Calculated properties

compound  space group  system  method  remark  result  lab value
Al2B2Sb3P  Fmm2  -  MACE-MPA-0 (machine-learned potential)  -  energy of formation 0.11 eV/atom  -
Pt3 Se4 Te2  P3m1  isolated sheet, 1-layer-thick film  LDA  -  density of states within about 0.2 eV of the Fermi level 0.284 states/eV per atom  -
N2 Ta1 W1  Pmm2  F substitutional on N (next to 4 Ta and 2 W), 12.5% F doping  PBEsol  doubtful: the result may have an error that comes from the set-up or the analysis  mean distance from the doped site to its 6 nearest neighbours 2.232 Å  -
Cu2TeSe  P3m1  -  PBEsol  -  density of states within about 0.4 eV of the Fermi level 0.338 states/eV per atom  -
Ca1 Hf1 Rb2 Se4 (010) surface  C2/m  8.1 Å thin film  LDA  -  electron affinity 2.45 eV  -
In6 S5 Te1  -  isolated sheet  PBE  doubtful: it includes the strain energy of another functional's geometry  energy of mixing from InTe and InS as such sheets 7.045 meV/atom  -
BaAg2TiSe4  I222  (001) surface, 12.6 Å film  LDA  -  ionization energy 5.24 eV  -
Cu1 S4 Ti2  I4<sub>1</sub>/amd  Sn substitutional on Ti, substituted fraction x = 1/8  PBE  doubtful: it includes the strain energy of another functional's geometry  substitution energy 3.14 eV  -
L10 NiFe  P4/mmm  (110) surface, 7.0 Å film  r²SCAN  doubtful: it includes the strain energy of another functional's geometry  surface energy 2.60 J/m2  -
Al2 In1 N4 Sc1  P2/m  -  PBEsol  -  shear modulus (Hill average) 146.5 GPa; Young's modulus (Hill average) 360.7 GPa  -
Hf1 O4 W1  Cmmm  -  PBE  -  elastic Debye temperature 413.3 K  -
Al1 B1 N2 (11-20) surface  R3m  7.1 Å thin film  r²SCAN  -  electron affinity 2.42 eV  -
BaSrHf2O6  Cmmm  -  r²SCAN  -  bulk modulus 165 GPa  -
A15 Nb3Pt  Pm-3n  neutral Pt vacancy, 32-atom cell, Nb-rich  LDA  doubtful: it includes the strain energy of another functional's geometry  defect formation energy 3.35 eV  -
As1 Ga1 In1 Sb1 (11-20) surface  R3m  4.3 Å thin film  LDA  -  electron affinity 3.93 eV  -
Al1 As1 In1 Sb1 (11-20) surface  P3m1  10.9 Å thin film  PBE  -  electron affinity 4.13 eV  -
Pb1 S1 Se1 Sn1  R3m  neutral Se antisite on the Sn site, 28-atom supercell, referenced to the pure elements  LDA  doubtful: it includes the strain energy of another functional's geometry  defect formation energy 1.78 eV  -
Mg1 O6 Si2 Zn1  R3  -  PBE  -  static permittivity 15.7  -
titanium dioxide (10-11) surface  P3<sub>1</sub>21  3.9 Å thin film  PBE  -  computed band gap 2.64 eV  bulk TiO2 (phase not stated): band gap = 3.2 eV
beta-Si3N4  P63/m  (0001) surface, 5.9 Å film  non-SCC DFTB (tight binding)  -  surface energy 1.60 J/m2  Si3N4 (phase not stated): mean surface energy = 1.8 J/m² (clean powder)
Cd3ZnTe4  Amm2  -  PBEsol  -  volume 32.6 Å³/atom  -
Ge1 Mg2 O6 Si1  R3  In substitutional on Si, substituted fraction x = 1/4  PBE  -  lattice constant a 4.982 Å; lattice constant c 13.94 Å; mean distance from the doped site to its 6 nearest neighbours 2.132 Å; change in volume per atom 4.410 %  -
HfNF  F-43m  (110) surface, 9.1 Å film  AM05  -  electron affinity 1.57 eV  -
As2 Ge2 Te5  P-3m1  neutral Te-site vacancy (next to 3 As), 36-atom supercell, referenced to the pure elements  r2SCAN+rVV10  doubtful: it includes the strain energy of another functional's geometry  defect formation energy 1.60 eV  -